Calculated properties

F-substituted SnO2 (P42/mnm, 1.04% of the O sublattice, dopant concentration 5.7×10²⁰ cm⁻³), periodic array of neutral dopants, at the undoped r2SCAN lattice, no spin-orbit coupling; TASK on r2SCAN geometries (remark: the same calculation in HSE06 missed its lab check); computed doped-minus-undoped band gap difference using the host-like band edges: -0.044 eV
hexagonal 2H-WS2 (P63/mmc) with W sites 2% occupied by Ta (3.7×10²⁰ dopants/cm³), bulk layered crystal, periodic array of neutral dopants, at the undoped r2SCAN+rVV10 lattice, no spin-orbit coupling; r2SCAN on r2SCAN+rVV10 geometries (remark: the same calculation in HSE06 missed its lab check); computed doped-minus-undoped band gap difference using the host-like band edges: -0.027 eV